Compound  Functional  Remark  Barrier to pass through the sheet from where it lands [eV]
one cadmium atom on free-standing graphene with a double vacancy whose 4 edge atoms are replaced by nitrogen  r2SCAN+rVV10  not checked against measurements; leaving the opening costs more  0.72